Relaxed structures from a DFT study of interstitial H near the interface of orthorhombic HfO2(100) on amorphous SiO2

They can include metastable forms and reference structures, such as a clean host or a free molecule. Learned potentials proposed many of the starting structures, and made any amorphous part.

A periodic cell (HHf50O174Si37, charge +1), relaxed in r2SCAN:
262
Lattice="11.2608 0 0 0.0512 11.2991 0 0 0 25.829" pbc="T T T"
O 11.164 10.22 0.016
O 6.699 1.071 0.136
O 2.87 6.02 0.154
O 4.933 7.64 0.205
O 9.281 1.913 0.295
O 0.342 6.774 0.309
O 7.236 8.85 0.25
O 4.849 4.147 0.408
O 2.451 10.925 0.388
Hf 2.391 1.848 0.95
Hf 9.071 4.135 0.964
Hf 1.089 4.974 0.971
Hf 3.543 9.3 1.092
Hf 11.245 8.579 1.185
Hf 4.61 5.878 1.291
Hf 6.801 10.68 1.266
Hf 10.427 0.612 1.44
Hf 5.853 2.802 1.363
Hf 8.187 7.389 1.397
O 8.756 10.714 1.736
O 4.211 1.6 1.777
O 10.861 3.697 1.84
O 6.55 6.189 1.866
O 1.85 8.421 1.877
O 0.948 1.093 2.442
O 7.661 3.32 2.41
O 2.008 3.393 2.428
O 5.298 10.049 2.388
O 9.879 7.907 2.546
O 3.188 5.564 2.644
O 8.853 5.593 2.566
O 4.149 7.869 2.635
O 6.453 1.012 2.715
O 10.994 10.194 2.663
O 0.708 6.115 2.933
O 5.277 4.005 3.021
O 7.466 8.654 2.972
O 3.011 10.668 3.018
O 9.761 1.621 3.108
Hf 4.585 0.513 3.603
Hf 0.253 2.845 3.612
Hf 7.027 5.103 3.64
Hf 2.411 7.302 3.609
Hf 9.236 9.666 3.706
Hf 7.91 1.812 4.012
Hf 3.406 4.063 4.012
Hf 10.258 6.286 4.013
Hf 5.625 8.559 3.957
Hf 1.257 10.838 3.976
O 3.471 1.964 4.448
O 10.287 4.223 4.508
O 5.79 6.498 4.467
O 1.232 8.747 4.488
O 8.054 11.056 4.516
O 0.496 1.288 5.011
O 7.255 3.561 5.042
O 9.515 8.081 5.038
O 5.034 10.318 5.009
O 2.723 5.809 5.103
O 1.656 3.54 5.206
O 8.421 5.811 5.191
O 3.91 8.054 5.231
O 10.663 10.344 5.24
O 6.137 1.298 5.296
O 9.11 2.022 5.75
O 4.639 4.249 5.714
O 0.157 6.511 5.721
O 6.905 8.79 5.675
O 2.444 11.045 5.713
Hf 2.283 1.798 6.265
Hf 9.055 4.077 6.277
Hf 4.54 6.327 6.263
Hf 0.061 8.604 6.252
Hf 6.812 10.858 6.265
Hf 10.309 0.634 6.595
Hf 5.821 2.871 6.648
Hf 1.344 5.116 6.647
Hf 8.072 7.403 6.58
Hf 3.627 9.642 6.601
O 6.384 6.202 7.096
O 1.901 8.515 7.116
O 8.627 10.784 7.149
O 4.099 1.729 7.171
O 10.882 3.953 7.152
O 0.82 1.132 7.578
O 9.853 7.932 7.621
O 5.385 10.201 7.637
O 7.597 3.426 7.697
O 3.134 5.638 7.673
O 8.736 5.664 7.809
O 4.255 7.941 7.832
O 10.987 10.173 7.793
O 6.489 1.152 7.938
O 1.972 3.375 7.905
O 0.752 6.234 8.338
O 7.487 8.522 8.326
O 9.724 1.733 8.414
O 5.224 3.935 8.413
O 3.057 10.771 8.362
Hf 4.712 0.64 8.935
Hf 0.168 2.876 8.924
Hf 6.908 5.201 8.885
Hf 2.487 7.401 8.855
Hf 9.178 9.705 8.854
Hf 1.207 10.79 9.125
Hf 10.155 6.405 9.16
Hf 7.885 1.921 9.323
Hf 3.4 4.026 9.326
Hf 5.667 8.671 9.273
O 1.197 8.731 9.636
O 5.658 6.572 9.668
O 10.256 4.332 9.803
O 8.211 11.211 9.93
O 3.494 1.95 9.957
O 0.604 1.222 10.089
O 2.703 5.816 10.233
O 9.546 8.145 10.211
O 5.111 10.43 10.237
O 10.651 10.344 10.326
O 7.252 3.705 10.384
O 8.36 5.96 10.366
O 3.852 8.166 10.507
O 6.136 1.452 10.588
O 1.575 3.533 10.596
O 6.949 8.916 10.949
O 4.612 4.286 11.036
O 11.243 6.548 10.999
O 9.09 2.201 11.132
O 2.238 10.818 11.092
Hf 4.432 6.38 11.417
Hf 0.12 8.642 11.409
Hf 2.15 1.558 11.481
Hf 8.991 4.267 11.461
Hf 9.944 0.416 11.644
Hf 6.701 10.928 11.635
Hf 1.213 5.26 11.825
Hf 8.198 7.542 11.817
Hf 5.881 3.046 12.079
O 6.352 6.33 12.138
O 1.808 8.218 12.281
Hf 3.34 9.48 12.255
O 10.792 3.989 12.486
O 0.271 1.482 12.596
O 8.436 11.031 12.555
O 2.992 5.792 12.803
O 3.463 1.02 12.916
O 9.863 8.168 12.864
O 10.972 10.3 12.899
O 8.758 5.794 12.951
O 5.161 10.356 13.047
O 6.082 1.266 13.098
O 4.596 7.718 13.14
O 1.869 3.289 13.232
O 7.452 3.786 13.199
Si 0.257 2.876 13.386
Si 6.077 7.201 13.55
O 7.27 8.242 13.532
O 4.528 3.425 13.565
Si 4.775 0.515 13.737
O 0.78 5.853 13.751
Si 10.315 9.276 13.982
Si 7.801 5.138 14.109
O 2.719 9.869 14.134
Si 3.141 3.519 14.341
Si 2.263 6.122 14.289
O 6.468 5.984 14.602
O 10.938 2.689 14.842
O 0.314 8.728 14.822
Si 1.9 8.923 15.131
O 9.19 9.63 15.1
O 2.867 4.885 15.152
O 2.548 7.436 15.158
O 4.741 0.689 15.369
O 2.812 2.349 15.423
O 8.708 4.978 15.442
O 0.369 0.307 15.934
Si 11.003 1.768 16.162
Si 4.058 1.843 16.307
O 9.484 7.372 16.42
O 5 3.177 16.492
O 9.462 1.538 16.634
Si 9.212 8.964 16.585
Si 9.399 5.781 16.673
O 1.839 9.532 16.66
O 10.801 5.046 17.039
Si 0.604 10.469 17.095
O 0.536 2.63 17.276
O 7.444 3.111 17.263
O 7.796 9.204 17.415
O 10.445 9.69 17.381
Si 5.977 3.613 17.697
O 3.614 1.424 17.818
Si 8.648 2.238 17.829
O 8.596 5.568 18.048
Si 11.065 3.827 18.081
O 6.048 5.184 18.125
O 0.907 0.004 18.453
O 9.693 3.142 18.676
O 7.975 1.079 18.765
Si 7.051 8.908 18.842
O 5.519 2.758 18.995
Si 7.316 5.821 18.951
O 5.442 9.024 19.124
Si 4.202 1.863 19.274
O 0.7 4.276 19.32
O 7.335 7.395 19.264
O 1.241 6.859 19.647
Si 8.479 0.048 19.853
O 7.726 9.983 19.9
Si 0.409 10.918 19.91
O 4.653 0.512 20.024
O 0.558 9.341 20.031
O 10.091 11.246 19.983
Si 1.166 5.4 20.349
O 3.276 2.654 20.365
O 7.463 5.082 20.376
O 3.07 8.663 20.362
Si 1.531 8.181 20.534
Si 4.672 8.723 20.547
O 2.649 5.107 20.893
O 0.997 0.449 21.122
O 5.09 4.322 21.174
O 5.205 7.394 21.302
O 8.296 0.878 21.39
Si 3.566 3.901 21.404
Si 4.665 0.141 21.594
Si 6.577 4.649 21.644
O 0.189 5.472 21.643
O 5.048 9.88 21.625
H 9.191 0.895 21.772
O 1.044 7.907 22.055
O 7.27 3.274 22.173
O 3.301 0.465 22.331
O 5.841 1.002 22.32
Si 1.724 0.677 22.544
Si 7.232 1.725 22.461
O 6.494 5.759 22.813
Si 0.444 6.585 22.807
Si 5.455 7.014 22.869
O 3.388 3.674 23.002
O 1.404 2.155 23.113
O 4.071 6.683 23.608
O 10.342 6.743 23.649
O 1.263 10.894 23.64
O 6.158 8.225 23.707
O 8.083 1.427 23.781
O 1.613 6.195 23.83
Si 2.517 2.866 24.118
Si 2.812 6.956 24.637
O 3.313 1.739 24.931
O 2.646 8.487 25.123
Si 10.139 6.432 25.247
Si 5.858 8.681 25.218
Si 1.154 11.065 25.235
Si 7.9 1.932 25.304
O 1.873 3.585 25.473
O 10.632 4.787 25.506
O 7.404 3.43 25.606
O 5.189 10.107 25.6
O 0.585 1.235 25.739
O 8.588 5.891 25.791
O 9.64 7.98 25.826

A periodic cell (HHf50O174Si37, charge +1), relaxed in r2SCAN:
262
Lattice="11.2608 0 0 0.0512 11.2991 0 0 0 25.829" pbc="T T T"
O 9.627 7.967 0
O 11.143 10.212 0.03
O 6.686 1.072 0.145
O 2.855 6.007 0.143
O 4.912 7.63 0.203
O 9.255 1.908 0.311
O 0.333 6.767 0.301
O 7.217 8.84 0.263
O 4.831 4.133 0.415
O 2.431 10.914 0.389
Hf 2.377 1.837 0.957
Hf 9.055 4.114 0.963
Hf 1.074 4.97 0.985
Hf 3.531 9.299 1.099
Hf 11.236 8.569 1.189
Hf 4.597 5.866 1.286
Hf 6.79 10.684 1.26
Hf 10.407 0.607 1.441
Hf 5.854 2.789 1.357
Hf 8.173 7.377 1.403
O 8.741 10.699 1.746
O 4.203 1.585 1.773
O 10.851 3.688 1.847
O 6.534 6.179 1.87
O 1.841 8.408 1.881
O 0.935 1.083 2.448
O 7.652 3.312 2.421
O 2 3.382 2.438
O 5.297 10.04 2.393
O 9.872 7.896 2.55
O 3.174 5.555 2.639
O 8.841 5.583 2.573
O 4.141 7.864 2.644
O 6.444 1.007 2.724
O 10.985 10.184 2.671
O 0.698 6.108 2.936
O 5.269 3.995 3.028
O 7.464 8.627 2.992
O 3.003 10.657 3.016
O 9.753 1.611 3.119
Hf 4.579 0.503 3.603
Hf 0.247 2.834 3.617
Hf 7.018 5.091 3.643
Hf 2.405 7.293 3.613
Hf 9.228 9.654 3.711
Hf 7.903 1.804 4.019
Hf 3.404 4.053 4.013
Hf 10.248 6.276 4.018
Hf 5.621 8.55 3.962
Hf 1.248 10.83 3.979
O 3.468 1.955 4.452
O 10.283 4.214 4.517
O 5.784 6.487 4.477
O 1.232 8.739 4.494
O 8.05 11.046 4.523
O 0.494 1.279 5.019
O 9.515 8.071 5.046
O 5.032 10.311 5.013
O 7.253 3.554 5.053
O 2.724 5.799 5.106
O 1.654 3.531 5.215
O 8.417 5.803 5.2
O 3.909 8.044 5.243
O 10.661 10.334 5.249
O 6.137 1.29 5.306
O 4.636 4.238 5.723
O 0.157 6.5 5.726
O 6.902 8.781 5.686
O 2.443 11.035 5.718
O 9.108 2.013 5.76
Hf 2.285 1.789 6.268
Hf 9.057 4.068 6.283
Hf 4.543 6.316 6.268
Hf 0.064 8.594 6.257
Hf 6.813 10.849 6.27
Hf 10.311 0.625 6.601
Hf 8.073 7.395 6.586
Hf 3.627 9.634 6.606
Hf 5.824 2.864 6.654
Hf 1.346 5.107 6.652
O 6.385 6.195 7.109
O 1.902 8.506 7.127
O 4.102 1.722 7.178
O 10.885 3.944 7.161
O 8.629 10.774 7.157
O 0.823 1.124 7.587
O 9.855 7.924 7.628
O 5.386 10.194 7.641
O 7.602 3.418 7.709
O 3.137 5.63 7.681
O 8.739 5.657 7.819
O 4.257 7.934 7.848
O 10.992 10.165 7.802
O 6.493 1.145 7.947
O 1.977 3.368 7.914
O 0.759 6.228 8.347
O 7.491 8.515 8.337
O 9.731 1.722 8.425
O 5.231 3.929 8.425
O 3.06 10.764 8.371
Hf 4.718 0.631 8.937
Hf 0.176 2.866 8.93
Hf 6.916 5.192 8.894
Hf 2.493 7.391 8.864
Hf 9.182 9.698 8.86
Hf 1.211 10.782 9.132
Hf 10.161 6.398 9.165
Hf 7.89 1.913 9.33
Hf 3.408 4.018 9.334
Hf 5.674 8.663 9.282
O 1.209 8.726 9.649
O 5.671 6.564 9.687
O 10.266 4.324 9.809
O 8.214 11.203 9.936
O 3.501 1.94 9.963
O 0.614 1.213 10.104
O 2.719 5.81 10.246
O 9.555 8.137 10.22
O 5.129 10.425 10.236
O 10.657 10.338 10.335
O 7.265 3.7 10.401
O 8.371 5.951 10.379
O 3.866 8.158 10.534
O 6.146 1.45 10.6
O 1.584 3.528 10.603
O 11.253 6.541 11.006
O 6.957 8.903 10.963
O 9.104 2.195 11.141
O 4.624 4.271 11.05
O 2.252 10.807 11.11
Hf 4.453 6.367 11.434
Hf 0.126 8.635 11.416
Hf 2.168 1.548 11.487
Hf 9.01 4.259 11.468
Hf 6.715 10.92 11.635
Hf 9.96 0.412 11.654
Hf 1.23 5.26 11.828
Hf 8.207 7.531 11.827
Hf 5.909 3.043 12.094
O 6.37 6.299 12.163
O 1.81 8.203 12.298
Hf 3.342 9.461 12.271
O 10.816 3.983 12.489
O 0.287 1.475 12.618
O 8.449 11.026 12.559
O 3.004 5.788 12.817
O 3.477 1.02 12.931
O 9.872 8.163 12.871
O 10.983 10.294 12.91
O 8.79 5.783 12.967
O 5.167 10.342 13.043
O 6.095 1.256 13.106
O 1.905 3.284 13.228
O 7.491 3.77 13.23
O 4.617 7.689 13.172
Si 0.294 2.88 13.386
O 7.286 8.222 13.545
O 4.561 3.43 13.583
Si 6.101 7.172 13.575
Si 4.788 0.499 13.737
O 0.792 5.836 13.766
Si 10.319 9.27 13.99
Si 7.852 5.123 14.135
O 2.726 9.853 14.156
Si 3.169 3.517 14.346
Si 2.273 6.116 14.3
O 6.519 5.965 14.633
O 0.315 8.723 14.837
O 11.021 2.729 14.864
O 9.187 9.628 15.099
O 2.881 4.878 15.164
O 2.541 7.425 15.185
Si 1.898 8.916 15.155
O 4.754 0.655 15.371
O 2.844 2.348 15.434
O 8.777 4.979 15.472
O 0.403 0.314 15.943
Si 11.057 1.776 16.156
Si 4.094 1.821 16.302
O 9.502 7.387 16.449
O 5.062 3.136 16.474
O 9.519 1.615 16.628
Si 9.19 8.982 16.593
Si 9.399 5.81 16.72
O 1.826 9.526 16.686
Si 0.593 10.472 17.117
O 10.832 5.111 17.168
O 0.6 2.652 17.287
O 7.498 3.14 17.316
O 7.761 9.182 17.389
O 10.427 9.708 17.378
Si 6.007 3.614 17.69
O 3.633 1.418 17.82
Si 8.67 2.207 17.861
Si 11.053 3.798 18.056
O 6.042 5.191 18.086
O 8.595 5.581 18.086
O 0.868 0.023 18.471
O 8.004 1.008 18.686
O 9.744 3.128 18.723
Si 7.041 8.935 18.848
O 5.503 2.8 18.994
Si 7.28 5.829 18.957
O 5.428 9.1 19.145
O 7.258 7.398 19.247
Si 4.195 1.905 19.269
O 0.901 4.185 19.334
H 1.617 3.491 19.482
O 1.223 6.886 19.608
O 7.772 9.948 19.877
Si 0.321 10.95 19.926
O 9.988 0 20.005
Si 8.406 0.1 19.961
O 0.498 9.361 20.024
O 4.634 0.652 20.148
O 3.136 2.8 20.213
O 7.413 5.067 20.37
Si 1.222 5.503 20.407
O 3.042 8.709 20.352
Si 1.506 8.239 20.513
Si 4.654 8.811 20.564
O 2.694 5.188 20.906
O 0.989 0.462 21.105
O 5.085 4.239 21.197
O 7.962 0.882 21.271
O 5.164 7.462 21.305
Si 3.554 3.918 21.412
O 0.18 5.467 21.621
Si 4.65 0.236 21.718
Si 6.578 4.608 21.672
O 4.996 9.961 21.658
O 1.018 7.888 22.018
O 7.268 3.278 22.244
O 3.23 0.531 22.36
Si 7.235 1.681 22.433
O 5.728 1.11 22.541
Si 1.648 0.682 22.556
O 6.451 5.775 22.782
Si 0.417 6.595 22.815
Si 5.43 7.038 22.855
O 3.29 3.663 22.977
O 1.313 2.157 23.135
O 4.047 6.687 23.595
O 10.315 6.723 23.645
O 1.219 10.88 23.645
O 6.14 8.23 23.712
O 8.083 1.403 23.78
O 1.598 6.201 23.811
Si 2.446 2.85 24.123
Si 2.8 6.955 24.637
O 3.264 1.734 24.925
O 2.624 8.482 25.124
Si 5.842 8.676 25.225
Si 1.129 11.056 25.24
Si 7.888 1.92 25.275
Si 10.12 6.419 25.256
O 1.84 3.584 25.482
O 10.618 4.78 25.513
O 7.39 3.419 25.616
O 5.17 10.1 25.609
O 0.565 1.226 25.751
O 8.571 5.879 25.797

A periodic cell (HHf50O174Si37, net moment 1 μB), relaxed in r2SCAN:
262
Lattice="11.2608 0 0 0.0512 11.2991 0 0 0 25.829" pbc="T T T"
O 11.143 10.239 0.033
O 6.692 1.087 0.139
O 2.86 6.025 0.161
O 4.914 7.657 0.218
O 9.26 1.908 0.294
O 0.328 6.767 0.322
O 7.225 8.852 0.281
O 4.846 4.149 0.423
O 2.432 10.927 0.384
Hf 2.398 1.847 0.946
Hf 9.066 4.118 0.946
Hf 1.079 4.959 0.948
Hf 3.532 9.307 1.092
Hf 11.245 8.585 1.178
Hf 4.607 5.885 1.283
Hf 6.799 10.701 1.255
Hf 10.417 0.621 1.435
Hf 5.868 2.797 1.351
Hf 8.192 7.384 1.401
O 8.749 10.709 1.748
O 4.219 1.595 1.783
O 10.86 3.684 1.834
O 6.547 6.187 1.867
O 1.842 8.422 1.893
O 0.945 1.093 2.449
O 7.668 3.321 2.413
O 2.014 3.399 2.429
O 5.317 10.053 2.399
O 9.893 7.904 2.547
O 8.856 5.589 2.568
O 4.146 7.883 2.645
O 6.46 1.018 2.721
O 3.218 5.568 2.661
O 10.993 10.195 2.669
O 0.72 6.101 2.943
O 5.291 3.984 3.039
O 7.482 8.619 3.003
O 3.015 10.67 3.016
O 9.762 1.62 3.117
Hf 4.593 0.513 3.6
Hf 0.263 2.844 3.607
Hf 7.03 5.098 3.637
Hf 2.413 7.298 3.611
Hf 9.238 9.661 3.706
Hf 7.916 1.812 4.013
Hf 3.419 4.059 4.013
Hf 10.265 6.28 4.009
Hf 5.632 8.557 3.958
Hf 1.258 10.838 3.973
O 3.475 1.959 4.453
O 10.292 4.217 4.511
O 5.794 6.492 4.473
O 1.241 8.747 4.497
O 8.059 11.053 4.521
O 0.502 1.288 5.015
O 7.265 3.56 5.049
O 9.526 8.077 5.043
O 5.04 10.317 5.014
O 2.732 5.806 5.113
O 1.665 3.538 5.21
O 8.429 5.808 5.196
O 3.919 8.05 5.24
O 10.669 10.341 5.246
O 6.144 1.296 5.302
O 4.645 4.244 5.724
O 0.164 6.505 5.725
O 6.91 8.787 5.687
O 2.449 11.041 5.716
O 9.115 2.018 5.759
Hf 2.292 1.795 6.265
Hf 9.065 4.074 6.278
Hf 4.551 6.324 6.266
Hf 0.07 8.6 6.253
Hf 6.821 10.855 6.267
Hf 10.319 0.63 6.597
Hf 1.355 5.112 6.649
Hf 8.082 7.399 6.581
Hf 3.635 9.64 6.601
Hf 5.833 2.869 6.651
O 6.394 6.196 7.102
O 1.909 8.512 7.123
O 4.109 1.725 7.175
O 10.893 3.947 7.156
O 8.636 10.778 7.154
O 0.83 1.128 7.58
O 9.863 7.926 7.625
O 5.394 10.199 7.639
O 7.609 3.422 7.703
O 3.146 5.635 7.681
O 8.747 5.661 7.815
O 4.265 7.938 7.838
O 10.996 10.169 7.799
O 6.501 1.149 7.942
O 1.985 3.371 7.908
O 0.764 6.229 8.344
O 7.498 8.517 8.332
O 9.737 1.726 8.422
O 5.237 3.929 8.42
O 3.068 10.768 8.368
Hf 4.726 0.636 8.936
Hf 0.182 2.871 8.928
Hf 6.921 5.194 8.891
Hf 2.499 7.399 8.86
Hf 9.188 9.7 8.858
Hf 1.218 10.783 9.129
Hf 10.167 6.398 9.165
Hf 7.899 1.915 9.33
Hf 3.412 4.022 9.332
Hf 5.678 8.667 9.277
O 1.205 8.725 9.64
O 5.67 6.566 9.672
O 10.264 4.323 9.805
O 8.22 11.205 9.933
O 3.511 1.945 9.962
O 0.626 1.217 10.089
O 2.718 5.814 10.239
O 9.558 8.138 10.214
O 5.131 10.428 10.234
O 10.662 10.341 10.333
O 7.268 3.699 10.39
O 8.374 5.952 10.376
O 3.865 8.165 10.514
O 6.15 1.448 10.593
O 1.591 3.53 10.595
O 4.626 4.281 11.041
O 11.255 6.539 11.002
O 6.962 8.908 10.954
O 9.103 2.193 11.142
O 2.248 10.806 11.102
Hf 4.445 6.377 11.422
Hf 0.128 8.636 11.415
Hf 2.171 1.546 11.486
Hf 9.007 4.259 11.473
Hf 6.71 10.921 11.639
Hf 9.957 0.407 11.657
Hf 1.234 5.259 11.829
Hf 8.208 7.531 11.825
Hf 5.896 3.038 12.088
O 6.362 6.325 12.14
O 1.817 8.201 12.28
Hf 3.342 9.469 12.284
O 10.82 3.981 12.477
O 0.292 1.473 12.592
O 8.445 11.023 12.557
O 3.012 5.789 12.812
O 3.477 0.996 12.924
O 9.876 8.153 12.862
O 10.978 10.285 12.909
O 8.767 5.781 12.968
O 6.092 1.253 13.101
O 4.607 7.714 13.146
O 5.175 10.341 13.052
O 1.909 3.272 13.223
O 7.464 3.777 13.206
Si 0.293 2.872 13.379
O 7.28 8.231 13.534
O 4.551 3.411 13.571
Si 6.087 7.192 13.555
Si 4.791 0.499 13.75
O 0.8 5.833 13.757
Si 10.323 9.253 13.993
Si 7.809 5.125 14.13
O 2.721 9.843 14.158
Si 2.28 6.106 14.302
Si 3.167 3.495 14.356
O 6.468 5.972 14.601
O 11.012 2.701 14.839
O 0.325 8.694 14.819
O 9.187 9.594 15.093
O 2.887 4.866 15.156
O 2.555 7.419 15.177
Si 1.898 8.905 15.167
O 4.754 0.655 15.378
O 2.848 2.326 15.436
O 8.69 4.965 15.472
O 0.414 0.294 15.928
Si 11.067 1.767 16.156
Si 4.083 1.807 16.339
O 9.46 7.346 16.448
O 5.039 3.126 16.516
O 9.519 1.557 16.563
Si 9.184 8.946 16.593
Si 9.393 5.755 16.714
O 1.817 9.514 16.69
O 10.809 5.026 17.025
Si 0.579 10.467 17.117
O 0.614 2.64 17.254
O 7.487 3.026 17.272
O 7.758 9.187 17.378
O 10.428 9.671 17.364
Si 6.032 3.533 17.727
O 3.637 1.373 17.845
Si 8.703 2.142 17.825
Si 11.105 3.808 18.069
O 8.629 5.513 18.107
O 6.092 5.1 18.157
O 0.819 0.026 18.465
O 8.101 0.882 18.63
O 9.766 3.067 18.644
Si 7.064 8.914 18.845
O 5.542 2.688 19.014
Si 7.327 5.79 18.987
O 7.288 7.37 19.188
O 5.457 9.069 19.162
Si 4.215 1.821 19.314
O 0.723 4.314 19.3
O 1.311 6.889 19.665
H 7.86 2.992 19.913
O 7.81 9.895 19.893
Si 0.355 10.934 19.947
Si 8.444 0.051 19.966
O 0.594 9.357 20.026
O 4.649 0.505 20.12
O 10.068 11.226 20.129
Si 1.191 5.423 20.345
O 3.283 2.657 20.368
O 3.107 8.718 20.433
O 7.467 5.16 20.465
Si 1.571 8.22 20.556
Si 4.716 8.786 20.598
O 2.655 5.101 20.918
O 1.053 0.465 21.094
O 7.937 0.875 21.237
O 5.103 4.331 21.169
O 5.232 7.429 21.326
Si 3.586 3.897 21.407
O 0.192 5.505 21.625
Si 4.686 0.175 21.71
Si 6.58 4.634 21.707
O 5.114 9.914 21.701
O 1.058 7.929 22.072
O 7.25 3.283 22.269
O 3.274 0.4 22.401
Si 7.229 1.681 22.406
Si 1.704 0.667 22.542
O 5.721 1.119 22.515
Si 0.442 6.604 22.798
O 6.451 5.751 22.875
Si 5.451 7.028 22.885
O 3.407 3.675 23.01
O 1.418 2.15 23.128
O 4.05 6.729 23.616
O 10.339 6.749 23.649
O 1.205 10.899 23.643
O 6.171 8.221 23.738
O 8.077 1.395 23.761
O 1.594 6.2 23.842
Si 2.535 2.858 24.113
Si 2.792 6.966 24.642
O 3.328 1.746 24.954
Si 10.134 6.432 25.242
O 2.611 8.491 25.15
Si 5.855 8.689 25.233
Si 1.129 11.078 25.231
Si 7.893 1.925 25.25
O 1.88 3.585 25.469
O 10.628 4.781 25.497
O 7.404 3.427 25.605
O 5.182 10.114 25.612
O 0.579 1.249 25.753
O 8.589 5.889 25.796
O 9.634 7.982 25.826
